Computed values

crystal, space group, system, theory, remark, result
Na₂ReSe₄, #189, -, MACE-MPA-0 (machine-learned potential), doubtful: it relaxed to a cell whose proportions differ from the given one's by over 8%, lowest optical phonon at the zone centre (negative if imaginary) -49.71 cm⁻¹
Co₃CuNi₄, #156, (101̄0)-plane biaxial strain: -2%, EAM (force field), -, "energy relative to the unstrained cell 8.000 meV/atom; mean in-plane stress, positive in tension -5.876 GPa"